First-principles data

Mn2Pt5Co (P3m1), +3% biaxial strain in the (0001) plane by DFT-PBEsol => lattice constant a 2.815 Å, lattice constant c 16.96 Å, density 16.33 g/cm³, mean distance to the nearest neighbour 2.591 Å, shortest distance from Co to its first shell of neighbours 2.435 Å, longest distance from Co to its first shell of neighbours 2.815 Å
orthorhombic Nb3Mo2Cu (Cmmm, No. 65) by MACE-MPA-0 (machine-learned potential) => bulk modulus 187 GPa